DFT results

3C-CSi, potassium-on-silicon substitution (K_{Si}), net charge: +1, unpaired electrons: 2, free-carrier scattering omitted by PBEsol (partly with r²SCAN force constants) + T-matrix and Boltzmann transport (remark: the same calculation in r2SCAN missed its lab check on dopants that give free carriers; the defect's scattering is probably a little low; leaves out scattering by the defect's spin or reorientation; may not be converged in the phonon mesh) → threshold defect concentration (10% decrease in lattice thermal conductivity κ_lat, 300 K) 1.8e+18 per cm³, threshold defect concentration (50% decrease in lattice thermal conductivity κ_lat, 300 K) 4e+19 per cm³
sapphire (Al2O3), cerium-on-aluminum substitution (Ce_{Al}), defects of charge +1, no scattering by free electrons or holes, mean over crystal directions by HSE06 (partly with r²SCAN force constants) + T-matrix and Boltzmann transport (remark: the same calculation in r2SCAN missed its lab check on dopants that give free carriers; the defect's scattering is probably a little low; may not be converged in the phonon mesh) → threshold defect concentration (10% decrease in lattice thermal conductivity κ_lat, 300 K) 1.4e+19 per cm³, threshold defect concentration (50% decrease in lattice thermal conductivity κ_lat, 300 K) 2.3e+20 per cm³
diamond-cubic Ge (space group Fd-3m), As on Ge's site, charge +1, no free-carrier scattering by r²SCAN + T-matrix and Boltzmann transport (remark: this method missed its lab check on dopants that give free carriers) → threshold defect concentration (10% decrease in lattice thermal conductivity κ_lat, 300 K) 3.1e+20 per cm³
monoclinic Ga2O3, interstitial fluorine atom (F_{i}), defects of charge -1, no scattering by free electrons or holes, mean over crystal directions by HSE06 (partly with r²SCAN force constants) + T-matrix and Boltzmann transport (remark: the same calculation in r2SCAN missed its lab check on dopants that give free carriers; the defect's scattering is probably a little low) → threshold defect concentration (10% decrease in lattice thermal conductivity κ_lat, 300 K) 8e+19 per cm³
bixbyite In2O3 (space group Ia-3), N on O's site, neutral, 1 unpaired electron by HSE06 (partly with r²SCAN force constants) + T-matrix and Boltzmann transport (remark: the same calculation in r2SCAN missed its lab check; leaves out scattering by the defect's spin or reorientation) → threshold defect concentration (10% decrease in lattice thermal conductivity κ_lat, 300 K) 2.4e+20 per cm³
AlSb, oxygen-on-antimony substitution (O_{Sb}), charge state -1, off-center O, free-carrier scattering neglected by r²SCAN + T-matrix and Boltzmann transport (remark: this method missed its lab check on dopants that give free carriers; the defect's scattering is probably a little low) → threshold defect concentration (10% decrease in lattice thermal conductivity κ_lat, 300 K) 1e+18 per cm³, threshold defect concentration (50% decrease in lattice thermal conductivity κ_lat, 300 K) 1.3e+19 per cm³
rutile O2Sn (space group #136), carbon-on-tin substitution (C_{Sn}), q = 0, C displaced into an interstitial–vacancy-like geometry, isotropic average by r²SCAN + T-matrix and Boltzmann transport (remark: this method missed its lab check) → threshold defect concentration (10% decrease in lattice thermal conductivity κ_lat, 300 K) 7.5e+18 per cm³, threshold defect concentration (50% decrease in lattice thermal conductivity κ_lat, 300 K) 1e+20 per cm³
monoclinic HfO2 (space group #14), interstitial iron atom (Fe_{i}), q = +3, 3 unpaired e⁻, directional avg., excl. free-carrier scattering by PBEsol (partly with r²SCAN force constants) + T-matrix and Boltzmann transport (remark: the same calculation in r2SCAN missed its lab check on dopants that give free carriers; the defect's scattering is probably a little low; leaves out scattering by the defect's spin or reorientation; the host's anharmonic force constants fit less well than usual) → threshold defect concentration (10% decrease in lattice thermal conductivity κ_lat, 300 K) 3.4e+19 per cm³, threshold defect concentration (50% decrease in lattice thermal conductivity κ_lat, 300 K) 5.4e+20 per cm³
zinc-blende GaAs (space group F-43m), interstitial Li, charge +1, no free-carrier scattering by r²SCAN + T-matrix and Boltzmann transport (remark: this method missed its lab check on dopants that give free carriers; the defect's scattering is probably a little low) → threshold defect concentration (10% decrease in lattice thermal conductivity κ_lat, 300 K) 5.1e+19 per cm³
AlN, interstitial lithium atom (Li_{i}), defects of charge +1, no scattering by free electrons or holes, mean over crystal directions by HSE06 (partly with r²SCAN force constants) + T-matrix and Boltzmann transport (remark: the same calculation in r2SCAN missed its lab check on dopants that give free carriers; the defect's scattering is probably a little low) → threshold defect concentration (10% decrease in lattice thermal conductivity κ_lat, 300 K) 2e+19 per cm³, threshold defect concentration (50% decrease in lattice thermal conductivity κ_lat, 300 K) 3.7e+20 per cm³
BN (space group #216), antimony-on-boron substitution (Sb_{B}), +2 charge state, excluding phonon scattering by free carriers by r²SCAN + T-matrix and Boltzmann transport (remark: this method missed its lab check on dopants that give free carriers; the defect's scattering is probably a little low) → threshold defect concentration (10% decrease in lattice thermal conductivity κ_lat, 300 K) 2.6e+18 per cm³, threshold defect concentration (50% decrease in lattice thermal conductivity κ_lat, 300 K) 4.9e+19 per cm³
MgO, antimony-on-magnesium substitution (Sb_{Mg}), +3 charge state, excluding phonon scattering by free carriers by r²SCAN + T-matrix and Boltzmann transport (remark: this method missed its lab check on dopants that give free carriers; the defect's scattering is probably a little low) → threshold defect concentration (10% decrease in lattice thermal conductivity κ_lat, 300 K) 1.9e+19 per cm³, threshold defect concentration (50% decrease in lattice thermal conductivity κ_lat, 300 K) 2.5e+20 per cm³
GaN, interstitial hydrogen atom (H_{i}), defects of charge -1, no scattering by free electrons or holes, mean over crystal directions by HSE06 (partly with r²SCAN force constants) + T-matrix and Boltzmann transport (remark: the same calculation in r2SCAN missed its lab check on dopants that give free carriers; the defect's scattering is probably a little low) → threshold defect concentration (10% decrease in lattice thermal conductivity κ_lat, 300 K) 1.7e+19 per cm³, threshold defect concentration (50% decrease in lattice thermal conductivity κ_lat, 300 K) 2.5e+20 per cm³
GaInO4Zn (space group #160), antimony-on-zinc substitution (Sb_{Zn}), ordered structure, charge state +3, phonon-carrier scattering neglected, directionally averaged by PBEsol (partly with r²SCAN force constants) + T-matrix and Boltzmann transport (remark: the same calculation in r2SCAN missed its lab check on dopants that give free carriers; the defect's scattering is probably a little low; the real, disordered material conducts heat much less well) → threshold defect concentration (10% decrease in lattice thermal conductivity κ_lat, 300 K) 2.6e+19 per cm³, threshold defect concentration (50% decrease in lattice thermal conductivity κ_lat, 300 K) 5e+20 per cm³
InP, interstitial silicon atom (Si_{i}), +2 charge state, excluding phonon scattering by free carriers by PBEsol (partly with r²SCAN force constants) + T-matrix and Boltzmann transport (remark: the same calculation in r2SCAN missed its lab check on dopants that give free carriers; the defect's scattering is probably a little low) → threshold defect concentration (10% decrease in lattice thermal conductivity κ_lat, 300 K) 4.1e+18 per cm³, threshold defect concentration (50% decrease in lattice thermal conductivity κ_lat, 300 K) 6.3e+19 per cm³
C (space group Fd-3m), Re on C's site, charge -1, no free-carrier scattering by PBEsol (partly with r²SCAN force constants) + T-matrix and Boltzmann transport (remark: the same calculation in r2SCAN missed its lab check on dopants that give free carriers; from a small supercell, whose images affect the defect strongly) → threshold defect concentration (10% decrease in lattice thermal conductivity κ_lat, 300 K) 1.2e+18 per cm³, threshold defect concentration (50% decrease in lattice thermal conductivity κ_lat, 300 K) 1.7e+19 per cm³
zinc-blende GeSi, carbon-on-silicon substitution (C_{Si}), ordered structure, neutral charge state by PBEsol (partly with r²SCAN force constants) + T-matrix and Boltzmann transport (remark: the same calculation in r2SCAN missed its lab check; the real, disordered material conducts heat much less well) → threshold defect concentration (10% decrease in lattice thermal conductivity κ_lat, 300 K) 2e+19 per cm³, threshold defect concentration (50% decrease in lattice thermal conductivity κ_lat, 300 K) 4.1e+20 per cm³
zinc-blende BP (space group F-43m), As on B's site, charge +1, 1 unpaired electron, no free-carrier scattering by PBEsol (partly with r²SCAN force constants) + T-matrix and Boltzmann transport (remark: the same calculation in r2SCAN missed its lab check on dopants that give free carriers; leaves out scattering by the defect's spin or reorientation; from a small supercell, whose images affect the defect strongly) → threshold defect concentration (10% decrease in lattice thermal conductivity κ_lat, 300 K) 1.1e+18 per cm³, threshold defect concentration (50% decrease in lattice thermal conductivity κ_lat, 300 K) 2.9e+19 per cm³
GaSb, boron-on-antimony substitution (B_{Sb}), -2 charge state, excluding phonon scattering by free carriers by PBEsol (partly with r²SCAN force constants) + T-matrix and Boltzmann transport (remark: the same calculation in r2SCAN missed its lab check on dopants that give free carriers; the defect's scattering is probably a little low; the host's gap nearly or wholly closes in this functional) → threshold defect concentration (10% decrease in lattice thermal conductivity κ_lat, 300 K) 1.4e+19 per cm³, threshold defect concentration (50% decrease in lattice thermal conductivity κ_lat, 300 K) 2e+20 per cm³
Si, substitutional platinum (Pt_{Si}), electrically neutral by r²SCAN + T-matrix and Boltzmann transport (remark: this method missed its lab check; rough, as its electronic state depends on the k-points; rough, as an atom is too loosely held to be harmonic) → threshold defect concentration (10% decrease in lattice thermal conductivity κ_lat, 300 K) 3.3e+17 per cm³, threshold defect concentration (50% decrease in lattice thermal conductivity κ_lat, 300 K) 9.9e+18 per cm³
zinc-blende AlAs (space group F-43m), Sn on As's site, charge -1, no free-carrier scattering by PBEsol (partly with r²SCAN force constants) + T-matrix and Boltzmann transport (remark: the same calculation in r2SCAN missed its lab check on dopants that give free carriers; the defect's scattering is probably a little low) → threshold defect concentration (10% decrease in lattice thermal conductivity κ_lat, 300 K) 6.5e+18 per cm³, threshold defect concentration (50% decrease in lattice thermal conductivity κ_lat, 300 K) 1.1e+20 per cm³
wurtzite BeO (space group #186), interstitial hydrogen atom (H_{i}), defects of charge -1, no scattering by free electrons or holes, mean over crystal directions by PBEsol (partly with r²SCAN force constants) + T-matrix and Boltzmann transport (remark: the same calculation in r2SCAN missed its lab check on dopants that give free carriers; the defect's scattering is probably a little low) → threshold defect concentration (10% decrease in lattice thermal conductivity κ_lat, 300 K) 1e+19 per cm³, threshold defect concentration (50% decrease in lattice thermal conductivity κ_lat, 300 K) 1.4e+20 per cm³
AsIn, antimony-on-indium substitution (Sb_{In}), +2 charge state, excluding phonon scattering by free carriers by r²SCAN + T-matrix and Boltzmann transport (remark: this method missed its lab check on dopants that give free carriers; the defect's scattering is probably a little low; the host's gap nearly or wholly closes in this functional) → threshold defect concentration (10% decrease in lattice thermal conductivity κ_lat, 300 K) 3.7e+19 per cm³, threshold defect concentration (50% decrease in lattice thermal conductivity κ_lat, 300 K) 8.7e+20 per cm³
cubic AsB (space group #216), interstitial zinc atom (Zn_{i}), +2 charge state, excluding phonon scattering by free carriers by r²SCAN + T-matrix and Boltzmann transport (remark: this method missed its lab check on dopants that give free carriers) → threshold defect concentration (10% decrease in lattice thermal conductivity κ_lat, 300 K) 3.6e+17 per cm³, threshold defect concentration (50% decrease in lattice thermal conductivity κ_lat, 300 K) 3.9e+18 per cm³
InN, zinc-on-indium substitution (Zn_{In}), defects of charge -1, no scattering by free electrons or holes, mean over crystal directions by HSE06 (partly with r²SCAN force constants) + T-matrix and Boltzmann transport (remark: the same calculation in r2SCAN missed its lab check on dopants that give free carriers; the defect's scattering is probably a little low) → threshold defect concentration (10% decrease in lattice thermal conductivity κ_lat, 300 K) 2.7e+19 per cm³, threshold defect concentration (50% decrease in lattice thermal conductivity κ_lat, 300 K) 4e+20 per cm³